First-principles data

| compound | functional | remark | reaction enthalpy at 298 K [eV] |
|---|---|---|---|
| reaction MoCl5(g) + 9 SiH2I2(g) → MoSi2(s) + 9/2 SiI4(g) + 5/2 SiCl2(g) + 9 H2(g) | CCSD(T) with measured sublimation enthalpies and rev-vdW-DF2's formation energy of the solid | - | -2.92 |
| reaction Cu(P(CH3)3)Cp(g) + Al(CH3)3(g) → Cu(s) + Al(CH3)2Cp(g) + P(CH3)3(g) + 1/2 C2H4(g) + 1/2 H2(g) | ωB97M-V with measured sublimation enthalpies | this method missed its lab check | -0.07 |
| reaction Ir(CH2CHCH2)(CO)3(g) + 6 N2O(g) → Ir(s) + 3 CO2(g) + 3 CO(g) + 5/2 H2(g) + 6 N2(g) | ωB97M-V with measured sublimation enthalpies | this method missed its lab check | -17.12 |
| the reaction Ti(CH3)Cl3(g) + 33/8 SiH2I2(g) → TiSi2(s) + 1/4 SiI3CH3(g) + 15/8 SiI4(g) + 9/4 H2(g) + 3/4 CH4(g) + 3 HCl(g) | ωB97M(2) with measured sublimation enthalpies and rev-vdW-DF2's formation energy of the solid | the same calculation in ωB97M-V missed its lab check | 0.36 |